Computed values

Compound & System & Functional & Remark & Standard reduction potential vs SHE [V] \\
\hline
the aqueous half-reaction [Ru(C2H8N2)(H2O)4]³⁺ + e⁻ ⇌ [Ru(C2H8N2)(H2O)4]²⁺ & ligand, in any protonation state: ethylenediamine & ωB97M-V/SMD//B3LYP-D4 with no outer waters and a literature proton hydration energy & this method missed its lab check; the method's mean absolute error on like measurements is 0.49 V & 0.75 \\
aqueous half-reaction [Co(H3SiO4)(H2O)5]²⁺ + e⁻ ⇌ [Co(H3SiO4)(H2O)5]⁺ & ligand, in any protonation state: silicate & r²SCAN-D4/SMD//B3LYP-D4 with no outer waters and a literature proton hydration energy & the same calculation in ωB97M-V/SMD missed its lab check; the method's mean absolute error on like measurements is 0.26 V & 1.39 \\
the aqueous half-reaction [Sn(HPO4)(OH)4(H2O)]²⁻ + 2 H⁺ + 2 e⁻ ⇌ [Sn(HPO4)(OH)2]²⁻ + 3 H2O & ligand, in any protonation state: phosphate & PBE0-D3(BJ)/SMD//B3LYP-D4 with 12 explicit outer waters & the method's mean absolute error on like measurements is 0.19 V & 0.20 \\
the aqueous half-reaction [Cu(CH3S)(H2O)4]⁺ + e⁻ ⇌ [Cu(CH3S)(H2O)2] + 2 H2O & ligand, in any protonation state: methanethiolate & ωB97M-V/SMD//B3LYP-D4 with 12 explicit outer waters & the method's mean absolute error on like measurements is 0.19 V; a structure keeps a stray imaginary mode & 0.28 \\
aqueous half-reaction [MoOCl2(OH)2(H2O)]⁻ + e⁻ ⇌ [MoCl2(OH)4]²⁻ & - & ωB97M-V/SMD//B3LYP-D4 with no outer waters and a literature proton hydration energy & this method missed its lab check; the method's mean absolute error on like measurements is 0.49 V & -0.66 \\
[Ru(C3H2O4)(H2O)4]⁺(aq)/[Ru(C3H2O4)(H2O)4](aq) half-cell & ligand, in any protonation state: malonate & ωB97M-V/SMD//B3LYP-D4 with 12 explicit outer waters & the method's mean absolute error on like measurements is 0.19 V & 0.04 \\
reduction half-reaction [Ti(OH)3(H2O)3]⁺ + H⁺ + e⁻ ⇌ [Ti(OH)2(H2O)4]⁺ in aqueous solution & - & LC-ωPBE-D3(BJ)/SMD//B3LYP-D4 with no outer waters & the same calculation in ωB97M-V/SMD missed its lab check; the method's mean absolute error on like measurements is 0.44 V & 0.03 \\
aqueous half-reaction [AuCl(H2O)3]²⁺ + 2 e⁻ ⇌ [AuCl(H2O)] + 2 H2O & - & r²SCAN-D4/SMD//B3LYP-D4 with 12 explicit outer waters & the method's mean absolute error on like measurements is 0.30 V & 1.17 \\
aqueous half-reaction [VOCl2(OH)(H2O)2] + e⁻ ⇌ [VOCl2(OH)(H2O)]⁻ + H2O & - & r²SCAN-D4/SMD//B3LYP-D4 with no outer waters and a literature proton hydration energy & the same calculation in ωB97M-V/SMD missed its lab check; the method's mean absolute error on like measurements is 0.26 V & 0.57 \\
aqueous half-reaction [Ru(NH3)5(H2O)]³⁺ + e⁻ ⇌ [Ru(NH3)5(H2O)]²⁺ & - & ωB97M-V/SMD//B3LYP-D4 with no outer waters and a literature proton hydration energy & this method missed its lab check; the method's mean absolute error on like measurements is 0.49 V & 0.48 \\
aqueous half-reaction [CoCl3(H2O)3] + e⁻ ⇌ [CoCl3(H2O)3]⁻ & - & LC-ωPBE-D3(BJ)/SMD//B3LYP-D4 with no outer waters and a literature proton hydration energy & the same calculation in ωB97M-V/SMD missed its lab check; the method's mean absolute error on like measurements is 0.44 V & 1.74 \\
aqueous half-reaction [VO2Cl(H2O)3] + H⁺ + e⁻ ⇌ [VOCl(OH)(H2O)2] + H2O & - & PBE0-D3(BJ)/SMD//B3LYP-D4 with no outer waters & the same calculation in ωB97M-V/SMD missed its lab check; the method's mean absolute error on like measurements is 0.38 V & 1.09 \\
aqueous half-reaction [RuO2F3(H2O)]⁻ + 2 H⁺ + 2 e⁻ ⇌ [RuF3(OH)2(H2O)]⁻ & - & ωB97M-V/SMD//B3LYP-D4 with no outer waters & this method missed its lab check; the method's mean absolute error on like measurements is 0.49 V & 1.46 \\
the aqueous half-reaction [Ni(OH)3(H2O)3] + e⁻ ⇌ [Ni(OH)3(H2O)3]⁻ & - & ωB97M-V/C-PCM//B3LYP-D4 with no outer waters and a literature proton hydration energy & the same calculation in ωB97M-V/SMD missed its lab check & 0.90 \\
aqueous half-reaction [Ce(H2PO4)(H2O)8]³⁺ + e⁻ ⇌ [Ce(H2PO4)(H2O)7]²⁺ + H2O & ligand, in any protonation state: phosphate & r²SCAN-D4/SMD//B3LYP-D4 with 12 explicit outer waters & the method's mean absolute error on like measurements is 0.30 V; Ce's f orbital was held fixed, which can move it by several kJ/mol & 1.14 \\
the aqueous half-reaction [RuF3(OH)(H2O)2] + H⁺ + e⁻ ⇌ [RuF3(H2O)3] & - & ωB97M-V/SMD//B3LYP-D4 with no outer waters & this method missed its lab check; the method's mean absolute error on like measurements is 0.49 V & 0.95 \\